Calculated properties

Compound; Functional; Computed widest band gap in the vicinity of the Fermi level [eV]; Computed energy separation between the highest filled and lowest empty states [eV]; measured
scheelite-type YVO4; HSE06; 4.534; 4.534; YVO4 (I41/amd): band gap = 3.5 eV (host of activated phosphor)